Simulation summary

At the DFT-HSE06 level, neutral interstitial Ga (Ga_{i}) in monoclinic Al3Ga2BAs6 in No. 8 (72-atom host supercell, chemical potentials taken from the elemental phases) (remark: doubtful: it includes the strain energy of another functional's geometry) shows a formation energy E_f of 1.4 eV. According to DFT-HSE06, Sn incorporated on the As sublattice (Sn_{As}) in hexagonal Rh6SrGeAs3 in No. 187 (on 1 of 9 sublattice sites) has an average DOS within approximately ±0.4 eV of the Fermi level of 0.335 states/eV per atom. According to DFT-PBEsol, the (10-11) surface plane of trigonal praseodymium aluminum silicide PrAl2Si2 in No. 164 (6.4 Å thick layer) has a work function Φ of 3.7 eV. According to DFT-r2SCAN, the (1 0 0) surface plane of tetragonal Zr2N2O in No. 139 (10.0 Å thick layer) has an electron affinity χ of 2.4 eV.